First-principles data

[DD-PBE0 on HSE06 geometries] aluminum nitride (AlN), missing Al atom next to a Zr substitutional on Al (v_{Al}–Zr_{Al}), charge 0, spin 1, about Cs symmetry, nucleus: Al with 4 N at 1.87 to 1.89 Å, 1.87 Å from the atom with the most spin, mean of 2 alike, the higher in isotropic coupling's size of 2 such (remark: the isotropic part lacks core polarization): isotropic hyperfine parameter a for ²⁷Al = -14.8 MHz, ²⁷Al anisotropic hyperfine constant b (A∥ = a + 2b) = 0.57 MHz
[HSE06 hybrid DFT] theta-alumina, Mg substitutional on Al next to a Hf substitutional on Al (Mg_{Al}–Hf_{Al}), charge -1, spin 1/2, on the Al site with 6 O at a mean 1.93 Å and the Al site with 6 O at a mean 1.93 Å, about C1 symmetry, nucleus: Al with 4 O at 1.75 to 1.79 Å, 3.0 Å from the atom with the most spin (remark: the isotropic part lacks core polarization): isotropic hyperfine parameter a for ²⁷Al = 17.0 MHz, ²⁷Al anisotropic hyperfine constant b (A∥ = a + 2b) = 6.12 MHz